Calculated properties

compound & symmetry & system & theory & remark & result \\
\hline
MgCdZnHgTe4 & Pmm2 & -1% uniaxial strain along [010] & PET-MAD-S 1.6 (machine-learned potential) & - & strain-induced change in total energy 0.467 meV atom⁻¹; σ (uniaxial, tension positive) -0.450 GPa \\
AuPd & R-3m, no. 166 & -1.5% biaxial strain parallel to (11-20) & PET-OMAD-S (machine-learned potential) & - & strain-induced change in total energy 4.731 meV atom⁻¹; ⟨σ$_{∥}$⟩ (tension positive) -3.211 GPa \\
post-perovskite iron sesquioxide & - & +1.2% biaxial strain parallel to (010) & PET-OMat-S (machine-learned potential) & - & strain-induced change in total energy 3.137 meV atom⁻¹; ⟨σ$_{∥}$⟩ (tension positive) 4.064 GPa \\
Fe$_{5}$Pt$_{2}$Rh & I4/mmm, no. 139 & +1% biaxial strain parallel to (001) & MACE-MPA-0 (machine-learned potential) & - & strain-induced change in total energy 0.966 meV atom⁻¹; ⟨σ$_{∥}$⟩ (tension positive) 1.116 GPa \\
ordered MgSn$_{0.75}$Ge$_{0.25}$As$_{2}$ & P1, no. 1 & under uniaxial strain of +1% in the [001] direction & PET-OMat-S (machine-learned potential) & - & strain-induced change in total energy 0.444 meV atom⁻¹; σ (uniaxial, tension positive) 0.533 GPa \\
Sn6GeSi5 & P3m1 & +0.75% biaxial strain in the (11-20) plane & DFT-PBEsol & - & strain-induced change in total energy 0.544 meV atom⁻¹; ⟨σ$_{∥}$⟩ (tension positive) 0.719 GPa \\
ordered Hg$_{0.8}$Zn$_{0.2}$Se$_{0.2}$Te$_{0.8}$ & I-4m2, no. 119 & +2% biaxial strain parallel to (001) & DFT-PBEsol & - & strain-induced change in total energy 3.285 meV atom⁻¹; ⟨σ$_{∥}$⟩ (tension positive) 0.813 GPa \\
CuScSeTe & R3m, no. 160 & uniaxial ε_[11-20] = -4.5%, ε$_{⊥}$ = 0 & MACE-MPA-0 (machine-learned potential) & - & strain-induced change in total energy 12.85 meV atom⁻¹; σ (uniaxial, tension positive) -3.321 GPa \\
Ag$_{2}$In$_{2}$MgSr & P-3m1, no. 164 & (0001) in-plane biaxial strain of +1%, no out-of-plane cell relaxation & DFT-r2SCAN & doubtful & strain-induced change in total energy 2.186 meV atom⁻¹ \\
ordered Sn$_{0.5}$Si$_{0.125}$Ge$_{0.375}$ & R3m, no. 160 & uniaxial ε_[0001] = +1.5%, ε$_{⊥}$ = 0 & GFN1-xTB (tight binding) & - & strain-induced change in total energy 1.765 meV atom⁻¹; σ (uniaxial, tension positive) 1.462 GPa \\
Br$_{2}$CdI$_{4}$InRb & C2, no. 5 & +1.5% biaxial strain parallel to (001) & PET-MAD-S 1.6 (machine-learned potential) & - & strain-induced change in total energy 1.566 meV atom⁻¹; ⟨σ$_{∥}$⟩ (tension positive) 0.396 GPa \\
AuNb$_{8}$ & I4/mmm, no. 139 & -1% biaxial strain parallel to (001) & GFN1-xTB (tight binding) & - & strain-induced change in total energy 0.917 meV atom⁻¹; ⟨σ$_{∥}$⟩ (tension positive) -0.944 GPa \\
Al$_{2}$MoNbTi & P-1, no. 2 & under uniaxial strain of +2% in the [001] direction & PET-OMAD-S (machine-learned potential) & - & strain-induced change in total energy 2.664 meV atom⁻¹; σ (uniaxial, tension positive) 2.707 GPa \\
As$_{4}$CdCuGe$_{2}$ & I-4, no. 82 & +2.4% biaxial strain parallel to (001) & DFT-r2SCAN & - & strain-induced change in total energy 5.483 meV atom⁻¹; ⟨σ$_{∥}$⟩ (tension positive) 1.562 GPa \\
CsCl-type iron monoaluminide & - & under uniaxial strain of -1% in the [110] direction & SevenNet-l3i5 (machine-learned potential) & - & strain-induced change in total energy 1.035 meV atom⁻¹; σ (uniaxial, tension positive) -2.805 GPa \\
CrRh3 & Pm-3m & +1% biaxial strain in the (001) plane & DFT-r2SCAN & doubtful & strain-induced change in total energy 3.012 meV atom⁻¹; ⟨σ$_{∥}$⟩ (tension positive) 3.536 GPa \\
MgO$_{6}$Sn$_{5}$ & P4mm, no. 99 & +1% biaxial strain parallel to (001) & MACE-MPA-0+D3(BJ) (machine-learned potential) & - & strain-induced change in total energy 1.544 meV atom⁻¹; ⟨σ$_{∥}$⟩ (tension positive) 1.339 GPa \\
InAlO3 & R3c & -2% biaxial strain in the (10-10) plane & DFT-r2SCAN & - & strain-induced change in total energy 8.919 meV atom⁻¹; ⟨σ$_{∥}$⟩ (tension positive) -7.159 GPa \\
GaIn$_{2}$Se$_{2}$Te & Cm, no. 8 & under uniaxial strain of -3% in the [100] direction & r2SCAN+D3(BJ) & - & strain-induced change in total energy 5.472 meV atom⁻¹; σ (uniaxial, tension positive) -1.904 GPa \\
ordered Zr$_{0.5}$Ti$_{0.5}$S$_{2}$ & P2/m, no. 10 & +3% biaxial strain parallel to (100) & r2SCAN+D3(BJ) & - & strain-induced change in total energy 18.87 meV atom⁻¹; ⟨σ$_{∥}$⟩ (tension positive) 4.741 GPa \\
Bi$_{2}$ClS$_{3}$ScSe & Cm, no. 8 & (001) in-plane biaxial strain of +1.5%, no out-of-plane cell relaxation & DFT-r2SCAN & - & strain-induced change in total energy 3.642 meV atom⁻¹; ⟨σ$_{∥}$⟩ (tension positive) 1.615 GPa \\
AsIn$_{3}$PSb & Pm, no. 6 & under uniaxial strain of -2.4% in the [100] direction & DFT-PBEsol & - & strain-induced change in total energy 3.557 meV atom⁻¹; σ (uniaxial, tension positive) -1.522 GPa \\
As$_{4}$Ga$_{4}$HgS & R3m, no. 160 & +2.4% biaxial strain parallel to (10-10) & DFT-r2SCAN & - & strain-induced change in total energy 11.53 meV atom⁻¹; ⟨σ$_{∥}$⟩ (tension positive) 3.282 GPa \\
Ge4RuP4 & P1 & -1.5% uniaxial strain along [100] & MACE-MPA-0+D3(BJ) (machine-learned potential) & - & strain-induced change in total energy 1.137 meV atom⁻¹; σ (uniaxial, tension positive) -1.337 GPa \\
ordered Nb$_{3}$Mo$_{0.25}$W$_{0.75}$ & I4/mmm, no. 139 & -0.5% biaxial strain parallel to (001) & MACE-MPA-0 (machine-learned potential) & - & strain-induced change in total energy 1.032 meV atom⁻¹; ⟨σ$_{∥}$⟩ (tension positive) -1.905 GPa \\
Hf$_{4}$MoNb$_{4}$ & I4/mmm, no. 139 & under uniaxial strain of +2.4% in the [100] direction & PET-OMAD-S (machine-learned potential) & - & strain-induced change in total energy 2.739 meV atom⁻¹; σ (uniaxial, tension positive) 2.018 GPa \\
ordered LaP$_{0.2}$Sb$_{0.8}$ & I4/mmm, no. 139 & +1.2% biaxial strain parallel to (001) & PET-OMat-S (machine-learned potential) & - & strain-induced change in total energy 3.970 meV atom⁻¹; ⟨σ$_{∥}$⟩ (tension positive) 1.526 GPa \\
PbSe$_{3}$Sn$_{2}$ & Immm, no. 71 & +2.25% biaxial strain parallel to (001) & optPBE-vdW & - & strain-induced change in total energy 7.197 meV atom⁻¹; ⟨σ$_{∥}$⟩ (tension positive) 1.782 GPa \\
C$_{3}$GeSi$_{3}$Sn & P3m1, no. 156 & under uniaxial strain of -3% in the [0001] direction & DFT-PBEsol & doubtful & strain-induced change in total energy 9.851 meV atom⁻¹ \\
In2Al4As5Bi & P3m1 & -1.5% biaxial strain in the (0001) plane & MACE-MPA-0 (machine-learned potential) & - & strain-induced change in total energy 4.414 meV atom⁻¹; ⟨σ$_{∥}$⟩ (tension positive) -1.801 GPa \\
trigonal Se & P3121 & +4.5% uniaxial strain along [11-20], other dimensions held & r2SCAN+D3(BJ) & - & strain-induced change in total energy 2.692 meV atom⁻¹; σ (uniaxial, tension positive) 0.738 GPa \\
tellurantimony (antimony tritelluride) & - & shear strain of +1.2% between the [11-20] and [1-100] directions & PET-OMat-S+D3(BJ) (machine-learned potential) & - & strain-induced change in total energy 0.316 meV atom⁻¹; shear stress τ 0.257 GPa \\